{"compound": "InSbSe4", "space_group": "C2/m", "method": "rVV10", "density of states within about 0.2 eV of the Fermi level [states/eV per atom]": 0.469}
{"compound": "Hf2MgC", "space_group": "Cmcm", "system": "on the lattice of Hf2ZnC", "method": "r²SCAN", "density of states within about 0.2 eV of the Fermi level [states/eV per atom]": 0.471}
{"compound": "Cs2NaMnH6", "space_group": "P-3m1", "system": "-3% biaxial strain in the (0001) plane", "method": "v2-sregTM", "largest spin moment on one atom [μB]": 2.003}
{"compound": "C6H4ClNO", "space_group": "P2_1, No. 4", "method": "LDA", "calculated smallest direct gap [eV]": 0.589}